Simulation summary

When interstitial Ni in Al8SbAs7 (space group F-43m) (an ordered alloy) is calculated with r2SCAN, the nearest-neighbour distance d<sub>NN</sub> of Ni (neighbour: As), charge +1 is 2.34 Å.

We ran DD-RSH-CAM on Ni incorporated on the Al sublattice (NiAl) in ordered Ga<sub>0.875</sub>Al<sub>0.125</sub>As (space group #216) (ordered phase of the alloy) (remark: this charge state isn't settled) and found that its nearest-neighbour distance d<sub>NN</sub> of Ni (neighbour: As), charge -1 is 2.45 Å and its off-center displacement of Ni (charge state -1) is 0.08 Å.